Crystal	System	Functional	Remark	Result
α-cristobalite SiO<sub>2</sub>(101) surface with 4.9 single silanol groups per nm²	Hf atom (in C10H18HfNO; bonded to O, N and 5 C, and to O of the surface) of the adsorbed product of the step O-Hf(C5H5)(NMe2)2* + iPrOH → O-Hf(C5H5)(NMe2)(OiPr)* + HNMe2 (earlier: HfCp(NMe2)3 binds at O-H and loses NMe2 as HNMe2), coverage 0.61 per nm²	r2SCAN+rVV10	the product may have lower forms	bonded Hf–O distance 1.95 Å; bonded Hf–N distance 2.03 Å; shortest Hf–C bond length 2.49 Å; Hf-C bond length (max) 2.55 Å; Hf–O(surf) bond length 1.96 Å; vertical distance above the highest heavy atom of the adsorbate-free surface 1.6 Å
hydroxylated monoclinic HfO<sub>2</sub>(-111) surface (2.3 terminal OH/nm², 2.3 bridging OH/nm²)	Hf atom (in C2H7HfNO; bonded to O and N, and to 3 O of the surface) of the adsorbed product of the step (O)2Hf(NMe2)2* + H2O → (O)2Hf(NMe2)(OH)* + HNMe2 (earlier: Hf(NMe2)4 binds at O-H and loses NMe2 as HNMe2, then the grafted group loses NMe2 as HNMe2 to another O-H), coverage 0.76 per nm²	r2SCAN+rVV10	the product may have lower forms	bonded Hf–O distance 1.94 Å; bonded Hf–N distance 2.17 Å; shortest adsorbate–surface Hf–O distance 1.92 Å; longest adsorbate–surface Hf–O bond 2.38 Å; vertical distance above the highest heavy atom of the adsorbate-free surface 0.6 Å